Computed values

Compound	Symmetry	System	Theory	Remark	Result
Ni$_4$YSi	Cmmm	top surface (010), transport along [001], monocrystalline, completely diffuse boundary scattering, cell chosen with a < b	r2SCAN + a Boltzmann size-effect model	not checked against measurements; its bulk resistivity comes from a calculation that missed its lab check	thin-film resistivity at 295 K (5 nm thick) 24.1 μΩ cm; thin-film resistivity at 295 K (10 nm thick) 19.6 μΩ cm; thin-film resistivity at 295 K (20 nm thick) 17.1 μΩ cm
L12 Ir$_3$Ti	Pm$\bar{3}$m	(111)-oriented single crystal, current in the (111) plane at 90° to [10$\bar{1}$], completely diffuse boundary scattering at the surfaces	r2SCAN + a Boltzmann size-effect model	not checked against measurements; its bulk resistivity comes from a calculation that missed its lab check	thin-film resistivity at 295 K (5 nm thick) 20.7 μΩ cm; thin-film resistivity at 295 K (10 nm thick) 16.7 μΩ cm; thin-film resistivity at 295 K (20 nm thick) 14.6 μΩ cm
NiCaN	P4$_2$/mmc	(110)-oriented single crystal, current in the (110) plane at 90° to [1$\bar{1}$0], completely diffuse boundary scattering at the surfaces	r2SCAN + a Boltzmann size-effect model	not checked against measurements; its bulk resistivity comes from a calculation that missed its lab check	thin-film resistivity at 295 K (5 nm thick) 627 μΩ cm; thin-film resistivity at 295 K (10 nm thick) 393 μΩ cm; thin-film resistivity at 295 K (20 nm thick) 258 μΩ cm
Pd$_2$YSi$_2$	I4/mmm	J ∥ [1$\bar{1}$1] on (110), single crystal, Fuchs-Sondheimer-type diffuse surfaces with p = 0	r2SCAN + a Boltzmann size-effect model	not checked against measurements; its bulk resistivity comes from a calculation that missed its lab check	thin-film resistivity at 295 K (5 nm thick) 19.2 μΩ cm; thin-film resistivity at 295 K (10 nm thick) 15.5 μΩ cm; thin-film resistivity at 295 K (20 nm thick) 13.5 μΩ cm
L12 Ag$_3$Mg	-	(110)-oriented single crystal, current in the (110) plane at 90° to [001], completely diffuse boundary scattering at the surfaces	r2SCAN + a Boltzmann size-effect model	not checked against measurements; its bulk resistivity comes from a calculation that missed its lab check	thin-film resistivity at 295 K (5 nm thick) 13.0 μΩ cm; thin-film resistivity at 295 K (10 nm thick) 8.19 μΩ cm; thin-film resistivity at 295 K (20 nm thick) 5.58 μΩ cm
CaCu2Ge2	I4/mmm	(100) top surface, current along [010], single crystal with fully diffuse surfaces	r2SCAN + a Boltzmann size-effect model	not checked against measurements; its bulk resistivity comes from a calculation that missed its lab check	thin-film resistivity at 295 K (5 nm thick) 24.9 μΩ cm; thin-film resistivity at 295 K (10 nm thick) 18.5 μΩ cm; thin-film resistivity at 295 K (20 nm thick) 15.0 μΩ cm
LiBi	P4/mmm	(111) top surface, current in that plane and perpendicular to [1-10], single crystal with fully diffuse surfaces	r2SCAN + a Boltzmann size-effect model	not checked against measurements; its bulk resistivity comes from a calculation that missed its lab check	thin-film resistivity at 295 K (5 nm thick) 35.7 μΩ cm; thin-film resistivity at 295 K (10 nm thick) 27.5 μΩ cm; thin-film resistivity at 295 K (20 nm thick) 23.2 μΩ cm
L12 Rh$_3$Nb	-	no grain boundaries, completely diffuse surface scattering, orientation average	PBEsol + a Boltzmann size-effect model	not checked against measurements; its bulk resistivity comes from a calculation that missed its lab check	thin-film resistivity at 295 K (5 nm thick) 17.0 μΩ cm; thin-film resistivity at 295 K (10 nm thick) 12.7 μΩ cm; thin-film resistivity at 295 K (20 nm thick) 10.4 μΩ cm; thin-film resistivity at 295 K (50 nm thick) 8.92 μΩ cm
InPdLu	P$\bar{6}$2m	J ∥ [11$\bar{2}$0] on (0001), single crystal, Fuchs-Sondheimer-type diffuse surfaces with p = 0	r2SCAN + a Boltzmann size-effect model	not checked against measurements; its bulk resistivity comes from a calculation that missed its lab check; the phonons aren't converged	thin-film resistivity at 295 K (5 nm thick) 66.5 μΩ cm; thin-film resistivity at 295 K (10 nm thick) 61.4 μΩ cm; thin-film resistivity at 295 K (20 nm thick) 58.7 μΩ cm
L12 Rh$_3$Ti	-	J ∥ [001] on (110), single crystal, Fuchs-Sondheimer-type diffuse surfaces with p = 0	r2SCAN + a Boltzmann size-effect model	not checked against measurements; its bulk resistivity comes from a calculation that missed its lab check	thin-film resistivity at 295 K (5 nm thick) 18.5 μΩ cm; thin-film resistivity at 295 K (10 nm thick) 15.3 μΩ cm; thin-film resistivity at 295 K (20 nm thick) 13.6 μΩ cm
AlV$_2$C MAX phase	-	(11$\bar{2}$0)-oriented single crystal, current in the (11$\bar{2}$0) plane at 90° to [1$\bar{1}$00], completely diffuse boundary scattering at the surfaces	r2SCAN + a Boltzmann size-effect model	not checked against measurements; its bulk resistivity comes from a calculation that missed its lab check	thin-film resistivity at 295 K (5 nm thick) 97.1 μΩ cm; thin-film resistivity at 295 K (10 nm thick) 79.0 μΩ cm; thin-film resistivity at 295 K (20 nm thick) 69.4 μΩ cm
L12 ScAl$_3$	-	J ∥ [10$\bar{1}$] on (111), single crystal, Fuchs-Sondheimer-type diffuse surfaces with p = 0	r2SCAN + a Boltzmann size-effect model	not checked against measurements; its bulk resistivity comes from a calculation that missed its lab check	thin-film resistivity at 295 K (5 nm thick) 14.4 μΩ cm; thin-film resistivity at 295 K (10 nm thick) 10.8 μΩ cm; thin-film resistivity at 295 K (20 nm thick) 8.61 μΩ cm
C54-TiSi$_2$	-	upper face (011), I along [100], single grain, diffuse surfaces (p = 0), lattice axes ordered a < b < c	r2SCAN + a Boltzmann size-effect model	not checked against measurements; its bulk resistivity comes from a calculation that missed its lab check	thin-film resistivity at 295 K (5 nm thick) 20.5 μΩ cm; thin-film resistivity at 295 K (10 nm thick) 15.6 μΩ cm; thin-film resistivity at 295 K (20 nm thick) 12.9 μΩ cm
Mo2CoB2	Immm	averaged over orientations, single crystal with fully diffuse surfaces	r2SCAN + a Boltzmann size-effect model	not checked against measurements; its bulk resistivity comes from a calculation that missed its lab check	thin-film resistivity at 295 K (5 nm thick) 31.8 μΩ cm; thin-film resistivity at 295 K (10 nm thick) 26.3 μΩ cm; thin-film resistivity at 295 K (20 nm thick) 23.5 μΩ cm; thin-film resistivity at 295 K (50 nm thick) 22.0 μΩ cm
ScGe	Cmcm	J ∥ [001] on (010), single crystal, Fuchs-Sondheimer-type diffuse surfaces with p = 0	r2SCAN + a Boltzmann size-effect model	not checked against measurements; its bulk resistivity comes from a calculation that missed its lab check	thin-film resistivity at 295 K (5 nm thick) 16.8 μΩ cm; thin-film resistivity at 295 K (10 nm thick) 13.9 μΩ cm; thin-film resistivity at 295 K (20 nm thick) 12.4 μΩ cm
CaCu5-type Cu$_5$La	P6/mmm	(10$\bar{1}$1)-oriented single crystal, current in the (10$\bar{1}$1) plane at 90° to [$\bar{1}$2$\bar{1}$0], completely diffuse boundary scattering at the surfaces	r2SCAN + a Boltzmann size-effect model	not checked against measurements; its bulk resistivity comes from a calculation that missed its lab check; the phonons aren't converged	thin-film resistivity at 295 K (5 nm thick) 40.9 μΩ cm; thin-film resistivity at 295 K (10 nm thick) 32.6 μΩ cm; thin-film resistivity at 295 K (20 nm thick) 28.6 μΩ cm
L12 Zn$_3$Nb	-	no grain boundaries, completely diffuse surface scattering, orientation average	RPBE + a Boltzmann size-effect model	not checked against measurements; its bulk resistivity comes from a calculation that missed its lab check	thin-film resistivity at 295 K (5 nm thick) 26.7 μΩ cm; thin-film resistivity at 295 K (10 nm thick) 19.8 μΩ cm; thin-film resistivity at 295 K (20 nm thick) 16.0 μΩ cm; thin-film resistivity at 295 K (50 nm thick) 13.7 μΩ cm
B2 AlPd	-	no grain boundaries, completely diffuse surface scattering, orientation average	r2SCAN + a Boltzmann size-effect model	not checked against measurements; its bulk resistivity comes from a calculation that missed its lab check	thin-film resistivity at 295 K (5 nm thick) 15.6 μΩ cm; thin-film resistivity at 295 K (10 nm thick) 11.7 μΩ cm; thin-film resistivity at 295 K (20 nm thick) 9.51 μΩ cm; thin-film resistivity at 295 K (50 nm thick) 8.11 μΩ cm
D022 Ga$_3$Hf	-	(100)-oriented single crystal, current in the (100) plane at 90° to [010], completely diffuse boundary scattering at the surfaces	r2SCAN + a Boltzmann size-effect model	not checked against measurements; its bulk resistivity comes from a calculation that missed its lab check	thin-film resistivity at 295 K (5 nm thick) 25.8 μΩ cm; thin-film resistivity at 295 K (10 nm thick) 19.3 μΩ cm; thin-film resistivity at 295 K (20 nm thick) 15.8 μΩ cm
CrB-type NbB	-	J ∥ [001] on (100), single crystal, Fuchs-Sondheimer-type diffuse surfaces with p = 0	r2SCAN + a Boltzmann size-effect model	not checked against measurements; its bulk resistivity comes from a calculation that missed its lab check	thin-film resistivity at 295 K (5 nm thick) 20.4 μΩ cm; thin-film resistivity at 295 K (10 nm thick) 14.6 μΩ cm; thin-film resistivity at 295 K (20 nm thick) 11.4 μΩ cm
InNi$_2$Sc	Fm$\bar{3}$m	J ∥ [10$\bar{1}$] on (111), single crystal, Fuchs-Sondheimer-type diffuse surfaces with p = 0	r2SCAN + a Boltzmann size-effect model	not checked against measurements; its bulk resistivity comes from a calculation that missed its lab check	thin-film resistivity at 295 K (5 nm thick) 27.3 μΩ cm; thin-film resistivity at 295 K (10 nm thick) 20.6 μΩ cm; thin-film resistivity at 295 K (20 nm thick) 17.4 μΩ cm
B1 TaC	-	J ∥ [110] on (001), single crystal, Fuchs-Sondheimer-type diffuse surfaces with p = 0	r2SCAN + a Boltzmann size-effect model	not checked against measurements; its bulk resistivity comes from a calculation that missed its lab check; the phonons aren't converged	thin-film resistivity at 295 K (5 nm thick) 25.3 μΩ cm; thin-film resistivity at 295 K (10 nm thick) 23.1 μΩ cm; thin-film resistivity at 295 K (20 nm thick) 22.0 μΩ cm
Pd$_2$B	Pnnm	J ∥ [10$\bar{1}$] on (111), single crystal, Fuchs-Sondheimer-type diffuse surfaces with p = 0	r2SCAN + a Boltzmann size-effect model	not checked against measurements; its bulk resistivity comes from a calculation that missed its lab check	thin-film resistivity at 295 K (5 nm thick) 28.5 μΩ cm; thin-film resistivity at 295 K (10 nm thick) 21.6 μΩ cm; thin-film resistivity at 295 K (20 nm thick) 17.7 μΩ cm
Rh$_2$P	Fm$\bar{3}$m	(110)-oriented single crystal, current in the (110) plane at 90° to [1$\bar{1}$0], completely diffuse boundary scattering at the surfaces	r2SCAN + a Boltzmann size-effect model	not checked against measurements; its bulk resistivity comes from a calculation that missed its lab check	thin-film resistivity at 295 K (5 nm thick) 10.9 μΩ cm; thin-film resistivity at 295 K (10 nm thick) 7.81 μΩ cm; thin-film resistivity at 295 K (20 nm thick) 5.97 μΩ cm
breithauptite (NiSb)	P6$_3$/mmc	(10$\bar{1}$0)-oriented single crystal, current in the (10$\bar{1}$0) plane at 90° to [$\bar{1}$2$\bar{1}$0], completely diffuse boundary scattering at the surfaces	r2SCAN + a Boltzmann size-effect model	not checked against measurements; its bulk resistivity comes from a calculation that missed its lab check	thin-film resistivity at 295 K (5 nm thick) 20.8 μΩ cm; thin-film resistivity at 295 K (10 nm thick) 15.4 μΩ cm; thin-film resistivity at 295 K (20 nm thick) 12.3 μΩ cm
body-centered cubic Ta	-	no grain boundaries, completely diffuse surface scattering, orientation average	RPBE + a Boltzmann size-effect model	-	thin-film resistivity at 295 K (5 nm thick) 18.2 μΩ cm; thin-film resistivity at 295 K (10 nm thick) 16.0 μΩ cm; thin-film resistivity at 295 K (20 nm thick) 14.9 μΩ cm; thin-film resistivity at 295 K (50 nm thick) 14.3 μΩ cm
Ni2B	I4/mcm	averaged over orientations, single crystal with fully diffuse surfaces	PBEsol + a Boltzmann size-effect model	not checked against measurements; its bulk resistivity comes from a calculation that missed its lab check	thin-film resistivity at 295 K (5 nm thick) 16.8 μΩ cm; thin-film resistivity at 295 K (10 nm thick) 12.6 μΩ cm; thin-film resistivity at 295 K (20 nm thick) 10.4 μΩ cm; thin-film resistivity at 295 K (50 nm thick) 9.04 μΩ cm
Ni$_4$LuB	P6/mmm	no grain boundaries, completely diffuse surface scattering, orientation average	r2SCAN with spin–orbit coupling + a Boltzmann size-effect model	not checked against measurements; its bulk resistivity comes from a calculation that missed its lab check	thin-film resistivity at 295 K (5 nm thick) 41.2 μΩ cm; thin-film resistivity at 295 K (10 nm thick) 31.6 μΩ cm; thin-film resistivity at 295 K (20 nm thick) 26.4 μΩ cm; thin-film resistivity at 295 K (50 nm thick) 23.4 μΩ cm
CuS2	Pnnm	averaged over orientations, single crystal with fully diffuse surfaces	PBEsol + a Boltzmann size-effect model	not checked against measurements; its bulk resistivity comes from a calculation that missed its lab check	thin-film resistivity at 295 K (5 nm thick) 32.3 μΩ cm; thin-film resistivity at 295 K (10 nm thick) 26.0 μΩ cm; thin-film resistivity at 295 K (20 nm thick) 22.8 μΩ cm; thin-film resistivity at 295 K (50 nm thick) 21.0 μΩ cm
Ga	Cmcm	(100) top surface, current along [001], single crystal with fully diffuse surfaces	r2SCAN + a Boltzmann size-effect model	the lattice has imaginary phonons at 295 K in one or more functionals	thin-film resistivity at 295 K (5 nm thick) 11.6 μΩ cm; thin-film resistivity at 295 K (10 nm thick) 9.60 μΩ cm; thin-film resistivity at 295 K (20 nm thick) 8.59 μΩ cm
L10 PtZn	P4/mmm	averaged over orientations, single crystal with fully diffuse surfaces	PBEsol + a Boltzmann size-effect model	not checked against measurements; its bulk resistivity comes from a calculation that missed its lab check	thin-film resistivity at 295 K (5 nm thick) 12.2 μΩ cm; thin-film resistivity at 295 K (10 nm thick) 8.10 μΩ cm; thin-film resistivity at 295 K (20 nm thick) 5.76 μΩ cm; thin-film resistivity at 295 K (50 nm thick) 4.18 μΩ cm
Ir$_2$P	Fm$\bar{3}$m	no grain boundaries, completely diffuse surface scattering, orientation average	r2SCAN with spin–orbit coupling + a Boltzmann size-effect model	not checked against measurements; its bulk resistivity comes from a calculation that missed its lab check; the lattice has imaginary phonons at 295 K in one or more functionals	thin-film resistivity at 295 K (5 nm thick) 13.4 μΩ cm; thin-film resistivity at 295 K (10 nm thick) 9.42 μΩ cm; thin-film resistivity at 295 K (20 nm thick) 7.21 μΩ cm; thin-film resistivity at 295 K (50 nm thick) 5.81 μΩ cm